Simulation summary

Compound & Space group & Theory & Computed band gap E$_{g}$ [eV] \\
\hline
CuScOTe & No. 129 & HSE06 & 1.3 \\